Simulation summary

1. yttrium oxytungstate (space group #13), evaluated at temperature T = 600 K: DFT-r2SCAN third- to second-order force ratio F_3/F_2 in percent at classical thermal displacements 19, percentage contribution of four-phonon processes to the scattering of heat-carrying phonons 6, coherences' conductivity κ_C as a percentage of total lattice thermal conductivity 28
2. V2Cu3Sb4 (space group P63/mmc): DFT-r2SCAN root-mean-square displacement of V along one axis at 0 K 0.039 Å, root-mean-square displacement of Cu along one axis at 0 K 0.053 Å, root-mean-square displacement of Sb along one axis at 0 K 0.037 Å
3. LaCuGa3 (space group #107): DFT-r2SCAN average vibrational frequency of the lanthanum atoms 107 1/cm, average vibrational frequency of the copper atoms 159 1/cm, average vibrational frequency of the gallium atoms 143 1/cm
4. Y2Au3GaAl4 (space group P-4m2): PBEsol+SOC plasma frequency along the a axis 5.3 eV, plasma energy along the c axis 3.3 eV
5. Ba2YCu2InO7 (space group P4/mmm): DFT-r2SCAN (remark: has imaginary modes; without LO-TO splitting) highest phonon wavenumber at q = 0 (without LO–TO splitting) 621 1/cm
6. chalcopyrite-type silver iron sulfide: r²SCAN and HSE06 frequency of the strongest IR mode 359 1/cm, highest infrared intensity among the vibrational modes 528 km/mol, total infrared intensity 1421 km/mol, highest polar longitudinal optical phonon frequency 412 1/cm
7. BaSr3O4 (space group #65), n-type carriers: HSE06+SOC Seebeck coefficient S at T = 300 K and doping concentration 1e+18 cm⁻³ -474 μV/K, Seebeck coefficient S at T = 300 K and doping concentration 1e+19 cm⁻³ -283 μV/K, Seebeck coefficient S at T = 300 K and doping concentration 1e+20 cm⁻³ -129 μV/K, Seebeck coefficient S at T = 300 K and doping concentration 1e+21 cm⁻³ -36 μV/K
8. LiTaSiO5 (space group #15): DFT-r2SCAN ΔE_f -2.98 eV atom⁻¹